{"formula": "Al3PO7", "sg": "R3m, rhombohedral", "xc": "r²SCAN", "min. optical phonon freq. at Γ (imag. as negative) [cm^-1]": 82.81, "lattice thermal conductivity at 300 K, averaged over x, y and z [W m⁻¹ K⁻¹]": 14.75, "phonon thermal conductivity perpendicular to the c-axis at 300 K [W m⁻¹ K⁻¹]": 15.12, "lattice thermal conductivity κL along c at 300 K [W m⁻¹ K⁻¹]": 14.02, "Tr(κL)/3 at 300 K with zero isotopic mass variance [W m⁻¹ K⁻¹]": 14.77}
{"formula": "In3AuCa2", "sg": "Cm, monoclinic", "xc": "GGA-PBEsol", "N(E) within ~0.2 eV of EF [states/eV per atom]": 0.375, "Hill-averaged shear modulus GH [GPa]": 26.54, "E_VRH [GPa]": 68.25, "free-carrier plasma energy averaged over all directions [eV]": 3.948, "direction-averaged resistivity scaling figure of merit (ρ0λ) [10⁻¹⁶ Ω m²]": 22.05, "isotropic Poisson ratio (VRH)": 0.286}